1. NiSi2 (space group Fm-3m), off-center N on Si's site: DFT-PBEsol (remark: not checked against measurements; the real crystal may never be dilute in its defects; a host atom left its site as it relaxed) formation energy relative to that of N's most stable site (extreme Ni-rich limit, where a native defect costs no energy) 0.48 eV, formation energy relative to that of N's most stable site (extreme Si-rich limit, where a native defect costs no energy) 2.34 eV, formation energy relative to that of N's most stable site (chemical potentials midway between their two extremes) 1.27 eV
2. Rh(CH$_2$CHCH$_2$)$_3$* + O* → Rh(CH$_2$CHCH$_2$)$_2$* + CH$_2$CHCH$_2$O* on Rh(111) (10.2 O/nm² precoverage), supercell area of 1.57 nm²: harmonic transition-state theory on r2SCAN+rVV10//rev-vdW-DF2 (remark: the same calculation in rev-vdW-DF2 missed its lab check on clean surfaces' barriers; only an estimate, as no saddle converged; the slab's lower magnetic state isn't used; may be too fast, as any rise to the separated fragments isn't counted) log10 of the forward rate constant in s⁻¹ (200 °C, per site at unit coverages) 0.7, log10 of the forward rate constant in s⁻¹ (300 °C, per site at unit coverages) 2.9, log10 of the forward rate constant in s⁻¹ (400 °C, per site at unit coverages) 4.5
3. gas-phase dissociative electron attachment e⁻ + SeCl(NMe2) → SeCl + NMe2⁻: B2GP-PLYP-D3(BJ)//ωB97X-D3(BJ) (remark: not checked against measurements) thermochemical threshold energy at 0 K 1.90 eV
4. non-crystalline SiCN hydrogenated to 39 at.% H (cell formula Si$_{36}$N$_{22}$C$_{28}$H$_{54}$), reaction Si-CH3 + H2 → Si-H + CH4 of one molecule with one Si-CH3 bond, local environment of one bond selected as typical: 1.87 Å long, 1 H and 3 C on the attacked Si, 3 H and 1 Si on the outgoing C, whose other bonds lie at 105°, 113° and 114° to it: r2SCAN on r2SCAN+rVV10 geometries (remark: barely checked against measurements; the glass is a bond-switching model; other bonds change too; probably about 0.2 eV too low, to judge by coupled cluster on molecules) transition-state energy (relative to the free gas and the empty glass) 2.79 eV, activation barrier (from the molecule's lowest state beside the bond) 2.84 eV
5. gas-phase proton-transfer reaction WOCl$_4$ + N$_2$H$_4$ → WO(NH$_2$NH)Cl$_3$ + HCl: ωB97X-D3(BJ) W-N distance (new bond in the first product) 1.97 Å, W-N Mayer bond order (new bond in the first product) 1.53, Hirshfeld charge on the W in the first product 0.64 e, H-Cl distance (new bond in the second product) 1.28 Å, H-Cl Mayer bond order (new bond in the second product) 0.99
6. the gas-phase dissociation Mo(O)EtCl⁻ (rearranged) → MoOCl⁻ + C2H5: ωB97M-V//ωB97X-D3(BJ) (remark: not checked against measurements; a ground state's spin is unsure) dissociation energy at 0 K 3.57 eV
7. the aqueous cleavage of the Ge-Ge bond of Ge(GeH3)(SiH3)(OH)-GeH3 (a cluster model of SiGe) by water, 3 further explicit waters, in pure water, an alternative to the lowest path found, direct path with no adduct: LC-ωPBE-D3(BJ)/SMD//B3LYP-D4 (remark: this method missed its lab check; rough, as a constrained structure stands in for a saddle; ωB97M-V's barriers for Ge and SiGe are far above those from measured etch rates) Gibbs energy barrier at 25 °C (largest rise from the reactants or any minimum reached first) 163.0 kJ/mol
8. gas-phase reaction Nb(NMe2)5 → Nb(NMe2)4 + NMe2: a collision-limit estimate on ωB97M-V//PBE0-D3(BJ) (remark: not checked against measurements) log10 of an upper bound on the high-pressure rate constant in s⁻¹ (200 °C) -2.0, log10 of an upper bound on the high-pressure rate constant in s⁻¹ (300 °C) 1.8, log10 of an upper bound on the high-pressure rate constant in s⁻¹ (400 °C) 4.5
9. Al(100) slab, initially bare, with H surface coverage of 9.4 atoms per square nanometre, reaction H(g) → H(surface), 1.27 nm² supercell: rev-vdW-DF2//r2SCAN+rVV10 (remark: r2SCAN+rVV10 missed its lab check) mean reaction energy (from zero up to this coverage) -2.41 eV
10. wurtzite Zn0.67Mg0.33O with Al on 4.17% of the cation sites and compensating vacancies on 2.08% of the cation sites, stress-free, one quasi-random Zn29Mg16Al2O48 cell, single domain: DFT-r2SCAN (remark: not checked against measurements) piezoelectric constant e33 1.42 C/m², piezoelectric constant e31 -0.63 C/m², piezoelectric constant e15 -0.44 C/m², piezoelectric constant e31,f of a clamped film -1.39 C/m²
11. Cl_O in a-InGaZnO$_4$ (cooling rate 3 K/ps), Fermi level at the conduction band edge, reference states ½Cl$_2$ and ½O$_2$, oxygen site with original nearest neighbors Zn (1.98 Å) and In (2.15, 2.17, 2.19 Å): DFT-HSE06 (remark: a learned potential made the glass; not checked against measurements; one site in one model; includes a lasting rearrangement of the glass) formation energy (charge -1) 3.99 eV
12. bare AlN(10$\bar{1}$0) slab, etch step CH2F2(g) → CH2 (on 1 N) + 2 F (each on 1 Al) (CH2F2 breaking its C-F bond), cell area 0.93 nm²: HSE06-D3(BJ)//r2SCAN+rVV10 (remark: not checked against measurements) activation barrier (from the adsorbed state) 1.06 eV, transition-state energy (relative to the separated reactants) 0.19 eV, reverse barrier 5.67 eV
13. α-Al$_2$O$_3$ (0001) (hydroxylated, bridging OH: 15.3 nm⁻²), F atom (bonded to Ti; one of 2 alike) of intact adsorbed TiF4, surface coverage 0.73 nm⁻²: HSE06 ΔSCF on r2SCAN+rVV10 geometries (remark: its lab check passed, but had no case like this) core-level F 1s binding energy (from the vacuum level of the adsorbate-free surface, calibrated to one measured line) 689.51 eV
14. reaction Ru(dmbd)* + O* → Ru(CH3C(CH)C(CH2)CH3)* + OH* on Ru(10-15), dmbd: 2,3-dimethylbutadiene: RPBE//rev-vdW-DF2 activation barrier from the separately adsorbed reactants 1.46 eV
15. gas-phase reaction Ti(C5Me5)(NEtMe)3 → Ti(C5Me5)(NEtMe)2 + NEtMe: a collision-limit estimate on ωB97M-V//PBE0-D3(BJ) (remark: not checked against measurements) log10 of an upper bound on the high-pressure rate constant in s⁻¹ (200 °C) -5.7, log10 of an upper bound on the high-pressure rate constant in s⁻¹ (300 °C) -0.9, log10 of an upper bound on the high-pressure rate constant in s⁻¹ (400 °C) 2.3
16. an O vacancy in a stack of monoclinic ZrO2(010) between TiN(001) electrodes, 7.2 Å from the electrode's outer plane at interface 1, in the monoclinic ZrO2, at a site bonded to 3 Zr, 9.2×10¹³ per cm²: DFT-HSE06 (remark: one site in one model; includes a wider rearrangement of the stack; not checked against measurements) formation energy at the electrode's Fermi level (against O2 molecules) 5.91 eV, scavenging energy to move this site's O into the electrode (negative if favourable) (in a vacancy of N that the electrode already has) 1.93 eV, energy to move this site's O to the nearer interface (negative if favourable) 0.57 eV
17. bixbyite In2O3 (space group Ia-3), interstitial H, in its lowest form at each charge: DFT-HSE06 (remark: not checked against measurements) lowest principal value of the elastic dipole (positive if it expands the crystal) (charge +1, Fermi level at the valence band top) 2.8 eV, middle principal value of the elastic dipole (positive if it expands the crystal) (charge +1, Fermi level at the valence band top) 3.4 eV, highest principal value of the elastic dipole (positive if it expands the crystal) (charge +1, Fermi level at the valence band top) 5.3 eV
18. Ir (space group Fm-3m), step along [011] on the (100) surface, unreconstructed, one layer high, from the vicinal (11 -1 1) surface with terraces 14.9 Å wide: r2SCAN+rVV10 on rescaled PBEsol geometries (remark: such dipoles came out smaller than the few measured ones) step dipole moment per period (positive if it lowers the work function) 0.129 D
19. PH$_3$ adsorbed on the Mo/N-terminated (001) surface of β-Mo$_2$N: detailed balance with unit sticking on r2SCAN+rVV10//rev-vdW-DF2 (remark: the same calculation in rev-vdW-DF2 missed its lab check on binding energies) log10 of the desorption rate constant in s⁻¹ (200 °C) 1.6, log10 of the desorption rate constant in s⁻¹ (300 °C) 3.9, log10 of the desorption rate constant in s⁻¹ (400 °C) 5.6
20. Nb$_5$B$_6$ (space group Cmmm), relaxed using the r2SCAN functional, a the shortest axis and b the longest: DFT-HSE06 ballistic conductance per area (across the (001) plane) 0.556 ×10¹⁵ S/m², ballistic conductance per area (across the (100) plane) 0.608 ×10¹⁵ S/m², ballistic conductance per area (across the (010) plane) 0.562 ×10¹⁵ S/m², ballistic conductance per area (across the (110) plane) 0.608 ×10¹⁵ S/m², ballistic conductance per area (across the (101) plane) 0.571 ×10¹⁵ S/m², ballistic conductance per area (across the (011) plane) 0.555 ×10¹⁵ S/m²
21. monoclinic HfO$_2$, titanium incorporated on the hafnium sublattice, charge -2, spin 1, about C1 symmetry, nucleus: O with 2 Hf at 1.97 to 2.04 Å and 1 Ti at 2.14 Å, 2.14 Å from the atom with the most spin: r2SCAN on HSE06 geometries (remark: in a test radical the isotropic part was over 25% off the all-electron value) isotropic ¹⁷O hyperfine coupling a 0.68 MHz, axial ¹⁷O hyperfine coupling b (A∥ = a + 2b) -0.49 MHz
22. gaseous ZrEtCl, name: chloro(ethyl)zirconium: B2GP-PLYP-D3(BJ)//ωB97X-D3(BJ) (remark: the singlet is spin-contaminated, so the true gap may differ much; a ground state's spin is unsure) electronic energy of the singlet relative to the triplet 0.11 eV
23. wurtzite GaN with Mg on 37.5% of the cation sites and W on 12.5% of the cation sites, stress-free, one quasi-random Ga24Mg18W6N48 cell: r2SCAN+rVV10 density 5.502 g/cm³
24. (001)-oriented monoclinic HfO$_2$ between (001)-oriented Ti$_3$AlC electrodes, Al atom (bonded to 1 O at 1.88 Å, 1 N at 2.00 Å and 3 Ti at 2.81 to 2.98 Å; bonded to the added N; in the electrode's outer plane) at interstitial N (0.4 Å outside the electrode's outer plane) in a stack: LAK ΔSCF on r2SCAN geometries (remark: atoms' shifts narrowly missed their lab check; one small model of the interface; the stack's own moments are left out; the frozen core made Al's shifts 12% off in test molecules) core-level Al 2p binding-energy shift (relative to the same atom without the defect) 0.53 eV
25. gaseous SnCl2(OiPr), name: dichloro(isopropoxo)tin: binary-encounter-Bethe (BEB) theory on Hartree-Fock orbitals with an ωB97M-V threshold (remark: not checked against measurements) peak total electron-impact ionization cross section 18.4 Å², electron energy at the peak of the ionization cross section 74 eV
26. CH$_3$-covered Al/Sc-terminated Al$_3$Sc(111), supercell area of 1.16 nm²: r2SCAN+rVV10//rev-vdW-DF2 (remark: not checked against measurements; at best metastable in rev-vdW-DF2; a forced packing, past saturation) mean adsorption energy per adsorbate (negative if bound) (11.2 per nm²) -1.48 eV
27. PtLuP (space group P$\bar{6}$m2), r2SCAN-relaxed structure: PBEsol + Boltzmann transport with a constant mean free path (remark: the same calculation in r2SCAN missed its lab check; the lattice has imaginary phonons at 295 K in one or more functionals; a component's sign depends on the scattering that is assumed) ordinary weak-field Hall coefficient at 295 K (negative if electron-like) (field along a) 0.009 ×10⁻¹⁰ m³/C, ordinary weak-field Hall coefficient at 295 K (negative if electron-like) (field along c) 9.40 ×10⁻¹⁰ m³/C, ordinary weak-field Hall coefficient at 295 K (negative if electron-like) (averaged over directions) 3.14 ×10⁻¹⁰ m³/C
28. Ga-Zn-O in the amorphous phase (Ga:Zn at. ratio 2:1), Ga atom (bonded to 4 O at 1.83 to 1.87 Å), quenched sample no. 1, free of defects: HSE06 on r2SCAN geometries (remark: such values missed their lab check; a learned potential made the glass) quadrupole coupling C_Q of ⁷¹Ga -16.3 MHz
29. the reaction CNH* → CN* + H* on Al-terminated Al3Ti(110): optB88-vdW//rev-vdW-DF2 (remark: the same calculation in rev-vdW-DF2 missed its lab check) activation barrier from the adsorbed reactant 1.07 eV
30. amorphous oxide with a metal composition of In:Ga:Zn = 2:1:2, Ga atom (bonded to 4 O; to 5 O without the defect; 1.76 Å from the defect) at an O vacancy (charge 0; the missing O was bonded to 1 In, 1 Ga and 2 Zn; nearest metals Zn at 1.6 Å, Ga at 1.8 Å, Zn at 1.8 Å, In at 2.9 Å and Zn at 3.4 Å): DFT-r2SCAN (remark: such values missed their lab check; a learned potential made the glass) quadrupole coupling C_Q of ⁷¹Ga 16.3 MHz, field-gradient asymmetry η 0.41
31. PH$_3$ on Si(111) terminated by one Cl atom per surface Si atom, adsorbed as the whole molecule, 0.87 per square nanometre: HSE06-D3//r2SCAN+rVV10 (remark: not checked against measurements) adsorption energy (negative if bound) -0.18 eV
32. gaseous Hf(MeCp)2Me⁻, singlet, anion of: methylbis(methylcyclopentadienyl)hafnium: B2GP-PLYP-D3(BJ)//ωB97X-D3(BJ) electronic energy of the triplet relative to the singlet 0.37 eV